First-principles data

r²SCAN predicts that tetragonal KAu2P (I-42d) (-0.75% biaxial strain in the (001) plane) has a directionally averaged hole effective mass (harmonic mean) of 0.283 mₑ, an E(ε) − E(0) of 0.301 meV per atom and a direction-averaged in-plane stress σ_ip (positive for tension) of -0.190 GPa.

PBEsol predicts that orthorhombic ordered CdS0.25Se0.5Te0.25 (Pmm2) (at 2 GPa) (remark: doubtful) has a directionally averaged hole effective mass (harmonic mean) of 0.148 mₑ.

LDA predicts that trigonal LiScSe2 (P3m1) has a directionally averaged hole effective mass (harmonic mean) of 0.363 mₑ.

TASK predicts that rhombohedral COSe (R3m) (on the lattice of COS) has a directionally averaged hole effective mass (harmonic mean) of 2.745 mₑ.

WC predicts that SrAuO2 (C2/m) (remark: doubtful) has a directionally averaged hole effective mass (harmonic mean) of 1.405 mₑ.

PBEsol gives monoclinic Bi2ScS4Cl (C2/m) (at 1.5 GPa) a directionally averaged hole effective mass (harmonic mean) of 0.614 mₑ.

r²SCAN predicts that rhombohedral KNbO3 (remark: doubtful) has a directionally averaged hole effective mass (harmonic mean) of 1.688 mₑ.

r²SCAN predicts that rhombohedral TlIn4I5 (R-3m) (remark: doubtful) has a directionally averaged hole effective mass (harmonic mean) of 0.296 mₑ.